Computed values

Q: What does MACE-MPA-0 (machine-learned potential) give for the (0001) surface plane of Rh$_{2}$Pd (P$\bar{3}$m1) (6.6 Å thick)?
A: The surface energy per unit area is 1.97 J m⁻².

Q: What does HSE give for the (110) surface plane of CaNbRh$_{2}$ (P4/mmm) (4.4 Å thick) (remark: doubtful: it includes the strain energy of another functional's geometry)?
A: The surface energy per unit area is 1.33 J m⁻².